First-principles data

Crystal  Symmetry  Case  Method  Remark  top zone-centre optical mode [1/cm]
InAl2BP4  P3m1  -0.75% axial strain in the [0001] direction  PBEsol  without LO-TO splitting  682
zirconium(I) chloride (ZrCl)  -  ultrathin sheet, +1.6% equibiaxial in-plane strain  PBEsol  without LO-TO splitting  302
Hf4AlN3  P63/mmc  -  PET-OMat-S (machine-learned potential)  without LO-TO splitting  538
stannite Cu2ZnGeTe4  -  +3% uniaxial deformation along [001], cell otherwise fixed  PBEsol  without LO-TO splitting  213